Calculated properties

With LC-ωPBE-D3(BJ)/SMD//B3LYP-D4, we obtain for aqueous-phase rupture of the W–N linkage in WO2(OH)-NHWO2OH, a molecular model of surface-oxidised tungsten nitride, by water alone (3 extra explicit H2O, pure water, hydrolysis reaction) (remark: this method missed its lab check; the metal has fewer neighbors than in many solids, so may react far more easily than its film; the metal may hold too few waters; ωB97M-V's barriers on metals are below measured ones; forms with a further bridge, which can be much lower, were left out) an effective activation Gibbs energy at 25 °C (maximum rise above the lowest preceding minimum, reactants included) of 29.8 kJ mol⁻¹ and a log10 of the Eyring rate constant per bond (s⁻¹) in pure water at 25 °C of 7.6.
With RPBE//rev-vdW-DF2, we obtain for cleavage of SiHCl3* into SiHCl2* + Cl* on a CoSi2(111) slab terminated by Si and pre-covered by 0.7 iPr-dad per nm² (1.49 nm² cell, iPr-dad: 1,4-diisopropyl-1,4-diazabutadiene) a reverse barrier height, E_b,rev, from products at infinite separation on the surface of 1.68 eV and a transition-state energy relative to the gas-phase reactant of 1.29 eV.
With r2SCAN+rVV10 on rev-vdW-DF2 geometries, we obtain for an ordered monolayer of the alcohol C18H38O (R-OH → RO* + H*, R = octadecyl, H* on a surface anion) on bare β-Ga2O3(010) (2.91 molecules per nm², 2 per cell) (remark: this kind of calculation missed its lab check; such changes were mostly too negative) a WF shift vs. uncoated substrate (flat-band vacuum-level step) of -1.40 eV.
Calculations on the Lu-La pair (LuHf–LaHf) in monoclinic HfO2 in P2_1/c, no. 14 (charge -1, spin 1/2, about C1 symmetry, nucleus: Hf with 7 O at 2.01 to 2.32 Å, 2.07 Å from the atom with the most spin) with HSE06 (remark: this charge is never the stable one; the isotropic part lacks core polarization) yield a ¹⁷⁷Hf HFC principal value A_ii (lowest in magnitude) of -23.2 MHz, a ¹⁷⁷Hf principal hyperfine coupling constant (middle by magnitude) of -24.7 MHz and a principal component of A(¹⁷⁷Hf) with the largest absolute value of -27.0 MHz.
With HSE06 on r2SCAN geometries, we obtain for Zn2SnO4 (P4122) with W on 12.5% of the Sn sites (1.5×10²¹ cm⁻³) (periodic array of neutral dopants, at the undoped r2SCAN lattice, no spin-orbit coupling) (remark: not checked against measurements) a ΔE_V on doping (host-core aligned) of -0.003 eV, an unfolded spectral weight of the valence band maximum of 98 %, a W contribution to the valence band maximum of 0.2 %, an exchange splitting of the valence band maximum (minority minus majority spin) of 0.016 eV, a doping-induced conduction band edge shift (aligned at the host cores) of 0.144 eV and a retained spectral weight at the conduction band minimum (CBM) of 92 %.
With PBEsol, we obtain for an isolated Al adatom on Pt(111) under 3% biaxial tensile strain an energy change upon incorporation by exchange with a surface atom of 0.016 eV.
With optB88-vdW on rev-vdW-DF2 geometries, we obtain for an ordered monolayer of the alkene C6H12 (Si-H* + R-CH=CH2 → Si-CH2CH2R*, R = butyl) on H/Si(110) (1 ML, on-top sites) (4.79 molecules/nm², 2 per cell) (remark: this kind of calculation missed its lab check; such changes were mostly too negative) a WF shift vs. uncoated substrate (flat-band vacuum-level step) of -0.69 eV.
Calculations on Si on C's site next to interstitial H in 4H-SiC in P63mc (on the quasi-cubic site of C, net spin 0 μB at charge +1 and 1 μB at charge 0, in a metastable form at charge 0) with DD-r2SCAN (remark: one charge is never the lowest (negative U); such values missed their lab check) yield a lattice relaxation energy in charge state +1, starting from the relaxed structure of charge state 0 of 0.77 eV, a Huang–Rhys S of the final charge state +1 after a vertical transition at the geometry of charge state 0 of 8.3, an effective phonon energy ħΩ in charge state +1, along the +1/0 configuration coordinate of 89 meV, a lattice relaxation energy in charge state 0, starting from the relaxed structure of charge state +1 of 0.58 eV, a Huang–Rhys S of the final charge state 0 after a vertical transition at the geometry of charge state +1 of 8.2 and an effective phonon energy ħΩ in charge state 0, along the +1/0 configuration coordinate of 66 meV.